Simulation summary

Within r²SCAN+rVV10, the band of the umbrella of CH3 bonded to N (2 modes per cell) at the reacting site after the step O-H* + SiMe2(NMe2)2 → O-SiMe2(NMe2)* + HNMe2 on (-111) facet of monoclinic HfO2 hydroxylated to 2.3 terminal and 2.3 bridging OH sites per nm² (1.3 nm² supercell) (remark: such values missed their lab check in r2SCAN+rVV10; the product may have lower forms) is found to have a harmonic wave number of the lowest-energy mode in the band of 1424 cm^-1 and a harmonic wavenumber of the highest mode in the band of 1453 cm^-1.